Computed values

Crystal; Space group; Theory; Remark; Formation energy referenced to the R3m phases of InAlAsSb and InAlPSb [meV atom⁻¹]
In4Al4AsP3Sb4; R3m, No. 160; r2SCAN; doubtful: it includes the strain energy of another functional's geometry; 1.031